DFT results

AsGaIn₃P₃ (space group Cm, monoclinic), +2.4% biaxial strain in the (001) plane by DFT-r2SCAN → total energy per atom referenced to zero strain 10.23 meV atom⁻¹, avg. in-plane stress (+ = tension) 2.677 GPa